Formula  Theory  RMS atomic displacement (Si, a axis, 298 K) [angstrom]  r.m.s. amplitude of vibration of silicon parallel to the b axis at 298 K [angstrom]  Root-mean-square displacement of silicon along the c axis at 298 K [angstrom]  RMS atomic displacement (O, a axis, 298 K) [angstrom]  r.m.s. amplitude of vibration of oxygen parallel to the b axis at 298 K [angstrom]  Root-mean-square displacement of oxygen along the c axis at 298 K [angstrom]
CaNiSi<sub>2</sub>O<sub>6</sub> clinopyroxene  r2SCAN+U  0.059  0.064  0.060  0.078  0.081  0.076